GGA-PBE run on Zr3Si3N8 in R3, +1.6% uniaxial strain along [0001], other dimensions held finished: calculated Eg = 2.41 eV
GGA-PBE run on tetragonal HgMnTe2 in #115 (remark: not the ground state) finished: net spin moment = 1.24 Bohr magnetons per atom
TPSS run on HfTiO2 in P-6 finished: DOS within ~0.4 eV of EF = 0.164 states/eV per atom
HSE06@PBE run on rhombohedral MgPbSSe in #160, -1.6% biaxial strain in the (11-20) plane finished: calculated minimum direct band gap = 1.583 eV
GGA-PBE run on tetragonal HfZr3Se8 in #115 finished: calculated Eg = 0.35 eV
rVV10 run on monoclinic NbMoS4 in #8 finished: average volume per atom = 19.1 A^3/atom
GGA-PBEsol run on rhombohedral InFe3O6 in #146, +2% biaxial strain in the (0001) plane finished: average volume per atom = 10.7 A^3/atom
PET-OMat-S+D3(BJ) (machine-learned potential) run on hexagonal Al3PAs2 in #186 finished: bulk modulus B0 = 78 GPa
r2SCAN meta-GGA run on hexagonal HfWN2 in #187, at 4 GPa finished: average volume per atom = 10.7 A^3/atom
r2SCAN meta-GGA run on monoclinic TaNbO5 in #6 (remark: doubtful) finished: me* = 0.58 mₑ
PBE+D3 run on orthorhombic Cu2GeSe3, -1.5% biaxial strain in the (001) plane, other dimensions held finished: DOS within ~0.2 eV of EF = 0.133 states/eV per atom
SevenNet-l3i5 (machine-learned potential) run on rhombohedral Ga3ScO6 in #146 finished: bulk modulus B0 = 183 GPa
GGA-PBE run on rhombohedral SnSi4C5 in #160, +1% biaxial strain in the (0001) plane finished: hole conductivity effective mass (directional harmonic mean) = 0.617 mₑ, strain-induced change in total energy = 3.380 meV atom⁻¹, avg. in-plane stress (+ = tension) = 4.660 GPa
SevenNet-0 (machine-learned potential) run on Zn2SSe in P3m1, -2.4% biaxial strain in the (0001) plane finished: average volume per atom = 21.2 A^3/atom
r2SCAN meta-GGA run on 15R-SiC, -1% biaxial strain in the (0001) plane finished: hole conductivity effective mass (directional harmonic mean) = 0.694 mₑ, strain-induced change in total energy = 4.128 meV atom⁻¹, avg. in-plane stress (+ = tension) = -6.525 GPa; vs measured: unstrained SiC (4H, P63mc): hole mass = 1 m_e (300 K)
GGA-PBE run on tetragonal Na3VO4 in #121, +2.4% biaxial strain in the (001) plane finished: frequency of the lowest Γ-point optical mode (negative values denote imaginary frequencies) = 140.7 cm⁻¹, average high-frequency dielectric constant = 2.639, mean long-wavelength refractive index = 1.625, birefringence (ne − no) = -0.009
r2SCAN0 run on Cd2MgSe3 in P3m1, +4.5% uniaxial strain along [1-100] finished: calculated minimum direct band gap = 2.836 eV
SevenNet-l3i5 (machine-learned potential) run on trigonal La2YScO6 in #156 (remark: without LO-TO splitting) finished: highest optical phonon frequency at Γ = 596 cm⁻¹
GGA-PBEsol run on Fe2P-type MnFeP finished: average volume per atom = 11.1 A^3/atom
GGA-PBEsol run on MgCd5S6 in P31m finished: average volume per atom = 24.4 A^3/atom
HSE06@PBE run on monoclinic Ca2Br3Cl in #6, +2.4% uniaxial strain along [001], other dimensions held finished: calculated Eg = 5.92 eV
GGA-PBEsol run on NaY2FeO6 in R-3, +3% uniaxial strain along [0001], other dimensions held finished: me* = 1.66 mₑ
r2SCAN meta-GGA run on tetragonal TaNbC2 in #123 finished: elastic stiffness coefficient c13 = 157.8 GPa, elastic stiffness coefficient c33 = 670.5 GPa, elastic stiffness coefficient c44 = 179.4 GPa, νH = 0.236, polycrystalline longitudinal sound velocity = 7.397 km/s, polycrystalline transverse sound velocity = 4.348 km/s
HSEsol run on Zr2GeO6 in I4/mmm finished: calculated Eg = 1.03 eV